Simulation summary

## surface reaction cyclo[C(CHCH3)CHCHCHCH](ads) → cyclo[C(CHCH2)CHCHCHCH](ads) + H(ads) on Ru(10-11)
optB88-vdW//rev-vdW-DF2 results
remark: not checked against measurements
reaction energy for separately adsorbed reactants and products: -0.39 eV

## reaction Mo((CH3)3CN)(N(CH3)2)* → Mo((CH3)3CN)* + N(CH3)2* on Mo(111)
rev-vdW-DF2 results
remark: this method puts whole depositions too far uphill
reaction energy for separately adsorbed reactants and products: 0.42 eV

## hydroxylated ZrO2(-111) in the monoclinic phase, with 4.5 bridging OH/nm², reaction O-H* + Ru(tmm)(CO)3 → O-Ru(CO)3(tmm·H)* (Ru(tmm)(CO)3 = tricarbonyl(trimethylenemethane)ruthenium) at a full inhibitor layer of butylphosphonic acid (bound by BuPO3H2 + OH* → PC4H10O3* + H2O; 4.5 per nm²), less one molecule per cell,, A = 1.33 nm² per cell
rev-vdW-DF2//r2SCAN+rVV10 results
remark: not checked against measurements; the reference layer relaxed to a lower form
reaction energy from the separated reactants to the adsorbed products: 2.18 eV

## a-SiO2 slab with 4.1 surface OH per nm², reaction [C4H10O3P]* + Mo(CO)6 → [C4H10O3P]Mo(CO)5* + CO at a full inhibitor layer of butylphosphonic acid (bound by BuPO3H2 + OH* → PC4H10O3* + H2O; 3.4 per nm²), less one molecule per cell,, A = 1.45 nm² per cell
ωB97M-V//r2SCAN+rVV10 results
remark: not checked against measurements; one patch of a glass that a learned potential made; the slab has a lower form
reaction energy from the separated reactants to the adsorbed products: -0.22 eV

## elementary step W(C2H5)F4* + * → WF4* + C2H5* on W(110)
rev-vdW-DF2 results
remark: this method puts whole depositions too far uphill
reaction energy for separately adsorbed reactants and products: -0.73 eV